a (101) superlattice of rutile TiO2 and GeO2 (2 and 2 cation planes in turn, stress-free, space group P21/c, the ideal rutile cell's axes) was studied in DFT-PBEsol (remark: not checked against measurements), where its lattice parameter along the a axis equals 4.508 angstrom, its b-axis lattice constant equals 4.502 angstrom, its c equals 2.928 angstrom, its cell volume per formula unit equals 29.71 Å3 and its maximum angular distortion of the unit cell from 90° equals 0.1 °.